Computed values

| Crystal | Symmetry | Case | Functional | Density of states within about 0.4 eV of the Fermi level [states/eV per atom] |
|---|---|---|---|---|
| monoclinic ZrHfO | P2_1/c | - | r2SCAN | 0.357 |
| WAl5 | P6322 | Re substituting for Al (site 3 of 3), 1 in 30 | r2SCAN | 0.262 |
| tetragonal Ga2Pt9Ta | P4/mmm | neutral v_Ga center, 24-atom cell | r²SCAN+SOC | 0.552 |
| trigonal Ag7Au2 | P-31m | Ni_Au center, 25% Ni | WC | 0.378 |
| SnGe3C2 | P3m1 | - | PBEsol | 0.165 |
| orthorhombic NiCoSi4 | Pmmn | - | r2SCAN | 0.183 |
| tetragonal CaLa2CBi | P4/mmm | neutral v_C center, 30-atom cell | r2SCAN | 0.650 |
| tetragonal Cu4Ag2Ni | I4mm | neutral v_Ni center, 35-atom cell | r²SCAN+rVV10 | 0.402 |